First-principles data

CH₃CHCH₂ adsorbed on the Ru(101̄1) surface by optB88-vdW//rev-vdW-DF2 (remark: the same calculation in rev-vdW-DF2 missed its lab check on binding energies) -> harmonic free energy of adsorption at 10 Pa (200 °C) -0.26 eV, harmonic free energy of adsorption at 10 Pa (300 °C) 0.01 eV, harmonic free energy of adsorption at 10 Pa (400 °C) 0.27 eV
cyclo-C(CH₂CH₃)CH₂CH₂CH₂CH₂CH adsorbed on Mo(111) by r2SCAN+rVV10//rev-vdW-DF2 (remark: the same calculation in rev-vdW-DF2 missed its lab check on binding energies) -> harmonic free energy of adsorption at 10 Pa (200 °C) -0.45 eV, harmonic free energy of adsorption at 10 Pa (300 °C) -0.15 eV, harmonic free energy of adsorption at 10 Pa (400 °C) 0.14 eV
Si₂H₆ adsorbed on CsCl-type RuSi(110) with Ru/Si termination by r2SCAN+rVV10//rev-vdW-DF2 (remark: the same calculation in rev-vdW-DF2 missed its lab check on binding energies; an adsorbate has partly split) -> harmonic free energy of adsorption at 10 Pa (200 °C) -1.81 eV, harmonic free energy of adsorption at 10 Pa (300 °C) -1.54 eV, harmonic free energy of adsorption at 10 Pa (400 °C) -1.27 eV
surface-bound CO on silicon-terminated CoSi₂(111) by rev-vdW-DF2 (remark: this method missed its lab check on binding energies) -> harmonic free energy of adsorption at 10 Pa (200 °C) -0.35 eV, harmonic free energy of adsorption at 10 Pa (300 °C) -0.12 eV, harmonic free energy of adsorption at 10 Pa (400 °C) 0.12 eV
CpH adsorbed on Al-terminated Al3Ta(110) by r2SCAN+rVV10//rev-vdW-DF2 (remark: the same calculation in rev-vdW-DF2 missed its lab check on binding energies) -> harmonic free energy of adsorption at 10 Pa (200 °C) 0.42 eV, harmonic free energy of adsorption at 10 Pa (300 °C) 0.68 eV, harmonic free energy of adsorption at 10 Pa (400 °C) 0.95 eV
atomic I adsorbed on Mo/Si-terminated tetragonal MoSi2(110) by rev-vdW-DF2 (remark: this method missed its lab check on binding energies) -> harmonic free energy of adsorption at 10 Pa (200 °C) -1.90 eV, harmonic free energy of adsorption at 10 Pa (300 °C) -1.70 eV, harmonic free energy of adsorption at 10 Pa (400 °C) -1.50 eV
surface-bound CH₃ on IrSi (011) in the b < a < c axis setting, Si-terminated by optB88-vdW//rev-vdW-DF2 (remark: the same calculation in rev-vdW-DF2 missed its lab check on binding energies) -> harmonic free energy of adsorption at 10 Pa (200 °C) -1.42 eV, harmonic free energy of adsorption at 10 Pa (300 °C) -1.19 eV, harmonic free energy of adsorption at 10 Pa (400 °C) -0.96 eV
iPr-dad adsorbed on Si-terminated NiSi2(111), iPr-dad: 1,4-diisopropyl-1,4-diazabutadiene by optB88-vdW//rev-vdW-DF2 (remark: the same calculation in rev-vdW-DF2 missed its lab check on binding energies) -> harmonic free energy of adsorption at 10 Pa (200 °C) -1.30 eV, harmonic free energy of adsorption at 10 Pa (300 °C) -1.00 eV, harmonic free energy of adsorption at 10 Pa (400 °C) -0.69 eV
Al(CH3)3 adsorbed on Al-terminated RuAl(100) by rev-vdW-DF2 (remark: this method missed its lab check on binding energies) -> harmonic free energy of adsorption at 10 Pa (200 °C) -0.02 eV, harmonic free energy of adsorption at 10 Pa (300 °C) 0.27 eV, harmonic free energy of adsorption at 10 Pa (400 °C) 0.56 eV
AlH2(EtCp) adsorbed on Al/Co-terminated CoAl(110) by r2SCAN+rVV10//rev-vdW-DF2 (remark: the same calculation in rev-vdW-DF2 missed its lab check on binding energies; some starts fell apart, so it may be short-lived; the slab's lower magnetic state isn't used) -> harmonic free energy of adsorption at 10 Pa (200 °C) -3.09 eV, harmonic free energy of adsorption at 10 Pa (300 °C) -2.77 eV, harmonic free energy of adsorption at 10 Pa (400 °C) -2.45 eV
atomic I adsorbed on Si-terminated PtSi(011) (axes b < a < c) by RPBE//rev-vdW-DF2 (remark: the same calculation in rev-vdW-DF2 missed its lab check on binding energies) -> harmonic free energy of adsorption at 10 Pa (200 °C) -1.32 eV, harmonic free energy of adsorption at 10 Pa (300 °C) -1.12 eV, harmonic free energy of adsorption at 10 Pa (400 °C) -0.91 eV
NiO adsorbed on the Ni(111) surface by RPBE//rev-vdW-DF2 (remark: the same calculation in rev-vdW-DF2 missed its lab check on binding energies) -> harmonic free energy of adsorption at 10 Pa (200 °C) -1.86 eV, harmonic free energy of adsorption at 10 Pa (300 °C) -1.60 eV, harmonic free energy of adsorption at 10 Pa (400 °C) -1.35 eV
atomic F adsorbed on Si-terminated TaSi2(10-12) by rev-vdW-DF2 (remark: this method missed its lab check on binding energies) -> harmonic free energy of adsorption at 10 Pa (200 °C) -4.08 eV, harmonic free energy of adsorption at 10 Pa (300 °C) -3.87 eV, harmonic free energy of adsorption at 10 Pa (400 °C) -3.67 eV
AlCl₃ adsorbed on the Rh(111) surface by optB88-vdW//rev-vdW-DF2 (remark: the same calculation in rev-vdW-DF2 missed its lab check on binding energies; some starts fell apart, so it may be short-lived) -> harmonic free energy of adsorption at 10 Pa (200 °C) -0.89 eV, harmonic free energy of adsorption at 10 Pa (300 °C) -0.64 eV, harmonic free energy of adsorption at 10 Pa (400 °C) -0.40 eV
SiFI3 adsorbed on Si/Ti-terminated Ti5Si3(0001) by r2SCAN+rVV10//rev-vdW-DF2 (remark: the same calculation in rev-vdW-DF2 missed its lab check on binding energies; run without spin, with rev-vdW-DF2's change with spin added; some starts fell apart, so it may be short-lived) -> harmonic free energy of adsorption at 10 Pa (200 °C) -0.54 eV, harmonic free energy of adsorption at 10 Pa (300 °C) -0.29 eV, harmonic free energy of adsorption at 10 Pa (400 °C) -0.05 eV
atomic F adsorbed on Ni/Si-terminated NiSi(111) by r2SCAN+rVV10//rev-vdW-DF2 (remark: the same calculation in rev-vdW-DF2 missed its lab check on binding energies) -> harmonic free energy of adsorption at 10 Pa (200 °C) -4.61 eV, harmonic free energy of adsorption at 10 Pa (300 °C) -4.40 eV, harmonic free energy of adsorption at 10 Pa (400 °C) -4.19 eV
SiH2Br2 adsorbed on Si-terminated tetragonal WSi2(112) by rev-vdW-DF2 (remark: this method missed its lab check on binding energies) -> harmonic free energy of adsorption at 10 Pa (200 °C) 0.77 eV, harmonic free energy of adsorption at 10 Pa (300 °C) 1.01 eV, harmonic free energy of adsorption at 10 Pa (400 °C) 1.25 eV
CH₃C(CH₂)CH₃/Al₃Sc(111) with mixed Al/Sc termination by r2SCAN+rVV10//rev-vdW-DF2 (remark: the same calculation in rev-vdW-DF2 missed its lab check on binding energies) -> harmonic free energy of adsorption at 10 Pa (200 °C) 0.50 eV, harmonic free energy of adsorption at 10 Pa (300 °C) 0.74 eV, harmonic free energy of adsorption at 10 Pa (400 °C) 0.97 eV
surface-bound AlI₃ on aluminum-terminated Al₃Ti(110) by RPBE//rev-vdW-DF2 (remark: the same calculation in rev-vdW-DF2 missed its lab check on binding energies; some starts fell apart, so it may be short-lived) -> harmonic free energy of adsorption at 10 Pa (200 °C) -0.02 eV, harmonic free energy of adsorption at 10 Pa (300 °C) 0.24 eV, harmonic free energy of adsorption at 10 Pa (400 °C) 0.50 eV
cyclo[CH(SiCl₃)CHCHCHCH]/NbSi₂(101̄2) adsorption system (Si-terminated surface) by r2SCAN+rVV10//rev-vdW-DF2 (remark: the same calculation in rev-vdW-DF2 missed its lab check on binding energies) -> harmonic free energy of adsorption at 10 Pa (200 °C) -0.06 eV, harmonic free energy of adsorption at 10 Pa (300 °C) 0.25 eV, harmonic free energy of adsorption at 10 Pa (400 °C) 0.56 eV
AlH2I adsorbed on Cu(111) by rev-vdW-DF2 (remark: this method missed its lab check on binding energies) -> harmonic free energy of adsorption at 10 Pa (200 °C) -0.70 eV, harmonic free energy of adsorption at 10 Pa (300 °C) -0.44 eV, harmonic free energy of adsorption at 10 Pa (400 °C) -0.19 eV
CH3CCH adsorbed on Si/Ti-terminated C54-TiSi2(131) (axes a < b < c) by optB88-vdW//rev-vdW-DF2 (remark: the same calculation in rev-vdW-DF2 missed its lab check on binding energies) -> harmonic free energy of adsorption at 10 Pa (200 °C) -1.39 eV, harmonic free energy of adsorption at 10 Pa (300 °C) -1.12 eV, harmonic free energy of adsorption at 10 Pa (400 °C) -0.85 eV
surface-bound SiH₃Cl on silicon-terminated Mo₅Si₃(110) by optB88-vdW//rev-vdW-DF2 (remark: the same calculation in rev-vdW-DF2 missed its lab check on binding energies) -> harmonic free energy of adsorption at 10 Pa (200 °C) 0.01 eV, harmonic free energy of adsorption at 10 Pa (300 °C) 0.25 eV, harmonic free energy of adsorption at 10 Pa (400 °C) 0.50 eV
cyclo[CH(CH2CH3)CH2CH2CH2CH2] adsorbed on Ir(211) by rev-vdW-DF2 (remark: this method missed its lab check on binding energies) -> harmonic free energy of adsorption at 10 Pa (200 °C) 0.20 eV, harmonic free energy of adsorption at 10 Pa (300 °C) 0.47 eV, harmonic free energy of adsorption at 10 Pa (400 °C) 0.73 eV